First-principles data

At the r2SCAN+rVV10 level, Mo(110) on Y2Si2O7(110) (thortveitite structure) shows a vertical distance across the interface of 1.99 Å.
At the r2SCAN+rVV10 level, NbB (010)/Ge3N4 (10-10) shows a shortest interatomic distance across the interface of 2.04 Å and an interface dipole potential of -0.00688 eV.
At the r2SCAN+rVV10 with HSE06 band edges level, ThTe (110) deposited on Ca3PN (110) (remark: this method failed a lab check: a barrier's change between two metals on one substrate) shows a Φ_Bn of 0.493 eV and a Φ_Bp of 1.13 eV.
According to r2SCAN+rVV10, hexagonal C (0001)/SeO2 (100) (remark: this method failed a lab check: work of separation) has a work of separation per unit area of 0.154 J m⁻².
At the r2SCAN+rVV10 with HSE06 band edges level, TmTl (110) deposited on LiAlSi (110) (remark: this method failed a lab check: a barrier's change between two metals on one substrate; 4f levels left out) shows a Φ_Bn of 0.142 eV and a Φ_Bp of 0.322 eV.
At the r2SCAN+rVV10 level, YB4 (100)/body-centered cubic W (110), fit 2 shows a work of separation per unit area of 3.13 J m⁻², a shortest interatomic distance across the interface of 2.32 Å and a contact potential difference Φ(YB4) − Φ(W) of -1.21 eV.
At the r2SCAN+rVV10 with HSE06 band edges level, the AlP (110)/CaTe (100) heterointerface shows a valence band offset ΔE_v (positive if lower in CaTe) of -0.630 eV and a conduction band offset ΔE_c (positive if lower in CaTe) of -0.389 eV.
At the HSE06 with r2SCAN's spin-orbit shift level, CF on WSeTe shows a calculated E_g(WSeTe) of 1.49 eV and a calculated E_g(CF) of 4.91 eV.
At the r2SCAN+rVV10 with HSE06 band edges level, F-43m SiC(111)B on P63/mmc MoTe2(0001) shows a valence band offset ΔE_v (positive if lower in MoTe2) of -0.0564 eV and a conduction band offset ΔE_c (positive if lower in MoTe2) of 0.959 eV.
At the r2SCAN+rVV10 level, C2/m TaAs2(20-1) on Fm-3m Cu(110), fit 2 shows a work of separation per unit area of 2.51 J m⁻², a shortest interatomic distance across the interface of 2.36 Å and a contact potential difference Φ(TaAs2) − Φ(Cu) of 0.567 eV.
At the r2SCAN+rVV10 with HSE06 band edges level, a W0.75Mo0.25Te2/HfS2 van der Waals heterostructure (remark: unreliable, as it has next to no gap; this method failed a lab check: barrier for holes) shows a valence band offset ΔE_v (positive if lower in W0.75Mo0.25Te2) of -1.93 eV.
According to r2SCAN+rVV10, GeSe (100)/SrO (100), fit 2 has a work of separation per unit area of 0.684 J m⁻², a shortest interatomic distance across the interface of 1.88 Å and an interface dipole potential of 1.76 eV.
According to r2SCAN+rVV10, KLuS2 (10-14)/MoSe2 (0001), fit 2 has a work of separation per unit area of 0.334 J m⁻², a shortest interatomic distance across the interface of 3.44 Å and an interface dipole potential of -0.249 eV.
At the r2SCAN+rVV10 level, NiSi3P4 (102)/AlAsO4 (10-12), fit 2 shows a shortest interatomic distance across the interface of 1.59 Å.
At the r2SCAN+rVV10 level, YSe (100)/SrO (100) shows a shortest interatomic distance across the interface of 2.14 Å and an interface dipole potential of 1.69 eV.
At the DFT (r2SCAN) level, the (131) surface of La3AlGe [Fmmm] (remark: perhaps lowered by a distortion) shows a γ_surf of 0.90 J m⁻².
At the r2SCAN+rVV10 level, Ti3SiC2 (0001)/MgGeAs2 (100) shows a shortest interatomic distance across the interface of 2.44 Å and an interface dipole potential of 0.847 eV.
According to r2SCAN+rVV10, TaIr3 (100)/NdMg2 (100) has a work of separation per unit area of 3.95 J m⁻², a shortest interatomic distance across the interface of 2.66 Å and a contact potential difference Φ(TaIr3) − Φ(NdMg2) of 1.91 eV.
According to r2SCAN+rVV10, ZnSe (100)/MgGeP2 (001) has a shortest interatomic distance across the interface of 2.31 Å.
At the r2SCAN+rVV10 with HSE06 band edges level, the Bi2O2Se (103)/Si (110) heterointerface, fit 2 shows a valence band offset ΔE_v (positive if lower in Si) of -0.114 eV and a conduction band offset ΔE_c (positive if lower in Si) of -0.281 eV.
At the r2SCAN+rVV10 level, YNiBi (100)/MgTa2O6 (100) shows a work of separation per unit area of 1.52 J m⁻², a shortest interatomic distance across the interface of 2.13 Å and an interface dipole potential of -0.880 eV.
At the r2SCAN with HSE06 band edges level, a Re contact to InAs (110) (remark: this method failed a lab check: a barrier's change between two contacts on one III–V crystal; this method failed a lab check: a barrier's change between two nitrides or other such compounds on Si or Ge) shows a Φ_Bn of -0.606 eV and a Φ_Bp of 0.855 eV.
At the r2SCAN+rVV10 level, HfSiO4 (110)/Ca2Si (100) shows a work of separation per unit area of 0.818 J m⁻², a shortest interatomic distance across the interface of 2.25 Å and an interface dipole potential of 1.29 eV.
At the r2SCAN+rVV10 with HSE06 band edges level, Ta (100) deposited on BaS (100) (remark: this method failed a lab check: a barrier's change between two metals on one substrate) shows a Φ_Bn of 0.132 eV and a Φ_Bp of 2.93 eV.
According to r2SCAN+rVV10, PrB6 (111)/TaAs (101) has a work of separation per unit area of 1.60 J m⁻², a shortest interatomic distance across the interface of 2.03 Å and a contact potential difference Φ(PrB6) − Φ(TaAs) of -0.762 eV.
According to r2SCAN+rVV10 with HSE06 band edges, P63/mmc Li3P(0001) on F-43m ZnS(110) has a valence band offset ΔE_v (positive if lower in ZnS) of 1.42 eV and a conduction band offset ΔE_c (positive if lower in ZnS) of -0.703 eV.
According to r2SCAN+rVV10 with HSE06 band edges, the BaMg2P2 (0001)/hexagonal MoS2 (0001) heterointerface has a valence band offset ΔE_v (positive if lower in MoS2) of 0.938 eV and a conduction band offset ΔE_c (positive if lower in MoS2) of 1.25 eV.
At the r2SCAN+rVV10 level, Sr3V2O8 (01-15)/CuAlSe2 (103) shows a work of separation per unit area of 1.31 J m⁻², a shortest interatomic distance across the interface of 1.81 Å and an interface dipole potential of -2.27 eV.
According to DFT (r2SCAN), a (001)-oriented surface of Ca2Ga2Se2S3 [Pbca, orthorhombic] has a γ_surf of 0.31 J m⁻².
At the r2SCAN+rVV10 with HSE06 band edges level, Pnna SnWO4(010) on R-3c InF3(01-12) shows a valence band offset ΔE_v (positive if lower in InF3) of 4.44 eV and a conduction band offset ΔE_c (positive if lower in InF3) of -0.217 eV.
According to r2SCAN+rVV10 with HSE06 band edges, the CdTe (100)/AgScSe2 (10-10) heterointerface has a valence band offset ΔE_v (positive if lower in AgScSe2) of -0.109 eV and a conduction band offset ΔE_c (positive if lower in AgScSe2) of -0.168 eV.
At the DFT (r2SCAN) level, YSc3O6 [P21/m, monoclinic] shows a calculated minimum vertical gap between the valence and conduction bands of 3.19 eV.